DFT results

Calculations on Li2GaBS4 (I-4) with r2SCAN yield a principal component of the electric field gradient at the gallium site of 0.53 ×10²¹ V/m², a η of the EFG at Ga of 0.00, a Ga quadrupolar coupling magnitude of 2.21 MHz, a highest nuclear quadrupole resonance frequency of gallium of 1.10 MHz, a principal component of the electric field gradient at the boron site of 0.067 ×10²¹ V/m² and a η of the EFG at B of 0.00.